Within transition-state theory on HSE06-D3(BJ)//r2SCAN+rVV10, the reaction HfI4 → HfI3* + I* on hydroxylated m-ZrO2(-111) with 4.5 bridging OH/nm² (lateral cell area 1.33 nm², under 10 Pa of gas) (remark: r2SCAN+rVV10 missed its lab check on sticking probabilities) is found to have a log k_b (base 10, backward reaction, s⁻¹) at 250 °C of 7.5.

Within transition-state theory on r2SCAN+rVV10, the reaction HfCp(NMe2)3 → C11H22HfN3* + H* (by C-H scission; HfCp(NMe2)3 = (cyclopentadienyl)tris(dimethylamido)hafnium) at a full inhibitor layer of butanal (bound by butanal → C4H7O* + ½ H2; 3.8 per nm²) on bare Ru(0001) slab (lateral cell area 1.57 nm², under 10 Pa of gas) (remark: not checked against measurements; a product has no bond to the surface, and might desorb; an unconfirmed saddle; with estimated vibrations) is found to have a log k_b (base 10, backward reaction, s⁻¹) at 250 °C of 7.3.

The reaction N-H* + TiI4 → N-TiI3* + HI on amorphous Si3N4 with 4.3 NH2 and 4.3 NH per nm² (1.16 nm² cell, gas at 10 Pa) was studied in transition-state theory on HSE06-D3(BJ)//r2SCAN+rVV10 (remark: r2SCAN+rVV10 missed its lab check on sticking probabilities; its edge-sharing tetrahedra may be unusually reactive; one patch of a glass that a learned potential made; other bonds change too; the adsorbed by-product has given its proton to another atom; the slab has a lower form), where its log k_b (base 10, backward reaction, s⁻¹) at 250 °C equals 4.6.

Within transition-state theory on ωB97M-V//r2SCAN+rVV10, the reaction O-H* + HfCp(NMe2)3 → O-Hf(C5H5)(NMe2)2* + HNMe2 (HfCp(NMe2)3 = (cyclopentadienyl)tris(dimethylamido)hafnium) at a full inhibitor layer of 3-hexyne (bound by hexyne + H* → C6H11*; 2.5 per nm²), less one molecule per cell, on amorphous HfO2 surface with an OH density of 6.7 nm⁻² (lateral cell area 1.19 nm², under 10 Pa of gas) (remark: not checked against measurements; a spectator ligand has slipped on or left its metal; one patch of a glass that a learned potential made; with estimated vibrations) is found to have a log k_b (base 10, backward reaction, s⁻¹) at 250 °C of 11.3.

The reaction [C5H7O2]* + HfCl4 → Cl* + [C5H7O2]HfCl3* at a full inhibitor layer of acetylacetone (enol) (bound by Hacac + OH* → C5H7O2* + H2O; 2.8 per nm²) on Cu2O(100) with 5.6 bridging OH/nm² (model of native copper oxide) (lateral cell area 1.43 nm², under 10 Pa of gas) was studied in transition-state theory on HSE06-D3(BJ)//r2SCAN+rVV10 (remark: not checked against measurements; a product has no bond to the surface, and might desorb; from a constrained structure, not a true saddle; other bonds change too; with estimated vibrations), where its log k_b (base 10, backward reaction, s⁻¹) at 250 °C equals 0.9.

Within transition-state theory on rev-vdW-DF2//r2SCAN+rVV10, the reaction [CH3O]* + Hf(NMe2)4 → NMe2* + [CH3O]Hf(NMe2)3 (Hf(NMe2)4 = tetrakis(dimethylamido)hafnium) at a full inhibitor layer of trimethoxy(propyl)silane (bound by Si(nPr)(OMe)3 → SiC5H13O2* + CH3O*; 1.7 per nm²) on clean TiN(100) (lateral cell area 1.78 nm², under 10 Pa of gas) (remark: not checked against measurements; an unconfirmed saddle; other bonds change too; with estimated vibrations) is found to have a log k_b (base 10, backward reaction, s⁻¹) at 250 °C of 3.6.

The reaction [C5H7O2]* + MoCl5 → Cl* + [C5H7O2]MoCl4* at a full inhibitor layer of acetylacetone (enol) (bound by Hacac → C5H7O2* + ½ H2; 3.3 per nm²) on bare Mo(110) slab (lateral cell area 1.54 nm², under 10 Pa of gas) was studied in transition-state theory on rev-vdW-DF2//r2SCAN+rVV10 (remark: not checked against measurements; each molecule is taken to wait as the bound ion; from a constrained structure, not a true saddle; with estimated vibrations), where its log k_b (base 10, backward reaction, s⁻¹) at 400 °C equals 4.5.

Within transition-state theory on optB88-vdW//r2SCAN+rVV10, the reaction Hf(NMe2)4 → C8H23HfN4* + H* (by C-H scission; Hf(NMe2)4 = tetrakis(dimethylamido)hafnium) at a full inhibitor layer of CF3COOH (bound by CF3COOH → C2OF3* + O* + ½ H2; 3.4 per nm²), less one molecule per cell, on bare W(110) slab (lateral cell area 1.48 nm², under 10 Pa of gas) (remark: not checked against measurements; a product has no bond to the surface, and might desorb; with estimated vibrations) is found to have a log k_b (base 10, backward reaction, s⁻¹) at 250 °C of 7.0.

The reaction Hf(NEtMe)4 → Hf(NEtMe)3* + NEtMe* (Hf(NEtMe)4 = tetrakis(ethylmethylamido)hafnium) at a full inhibitor layer of ethanol (bound by EtOH → C2H5O* + ½ H2; 4.7 per nm²), less one molecule per cell, on bare Cu(111) slab (lateral cell area 1.48 nm², under 10 Pa of gas) was studied in transition-state theory on r2SCAN+rVV10 (remark: not checked against measurements; a product has no bond to the surface, and might desorb; from a constrained structure, not a true saddle; includes a rearrangement of the surface; the inhibitors move aside, over an unknown barrier; with estimated vibrations), where its log k_b (base 10, backward reaction, s⁻¹) at 250 °C equals 2.0.

Within transition-state theory on r2SCAN+rVV10, the reaction [C4H9O3P]H* + HfI4 → [C4H9O3P]HfI3* + HI at a full inhibitor layer of butylphosphonic acid (bound by BuPO3H2 + OH* → PC4H10O3* + H2O; 3.4 per nm²) on amorphous SiO2 with 4.1 OH per nm² (1.45 nm² cell, gas at 10 Pa) (remark: not checked against measurements; a chelated product may be lower; one patch of a glass that a learned potential made; the slab has a lower form; with estimated vibrations) is found to have a log k_b (base 10, backward reaction, s⁻¹) at 250 °C of 10.8, an Arrhenius desorption energy E_des of the gaseous product, T = 250 °C of 0.60 eV, a log10 of the product desorption prefactor in s⁻¹ (250 °C) of 16.2 and a log10 k_des (k_des in s⁻¹) for the gaseous product at 250 °C of 10.4.

Within transition-state theory on rev-vdW-DF2//r2SCAN+rVV10, the reaction Hf(NMe2)4 → C8H23HfN4* + H* (by C-H scission; Hf(NMe2)4 = tetrakis(dimethylamido)hafnium) at a full inhibitor layer of 3-hexyne (bound by hexyne → C6H9* + ½ H2; 3.0 per nm²) on bare Pt(111) (1.67 nm² cell, gas at 10 Pa) (remark: not checked against measurements; a product has no bond to the surface, and might desorb; with estimated vibrations) is found to have a log k_b (base 10, backward reaction, s⁻¹) at 250 °C of 8.9.

The reaction O-H* + Si2H6 → O-SiH3* + SiH4 on amorphous Al2O3 surface with an OH density of 7.2 nm⁻² (lateral cell area 1.11 nm², under 10 Pa of gas) was studied in transition-state theory on HSE06-D3(BJ)//r2SCAN+rVV10 (remark: r2SCAN+rVV10 missed its lab check on sticking probabilities; one patch of a glass that a learned potential made; other bonds change too; the slab has a lower form), where its log k_b (base 10, backward reaction, s⁻¹) at 250 °C equals -6.4 and its base-10 logarithm of the reactive sticking coefficient, 250 °C equals -6.4.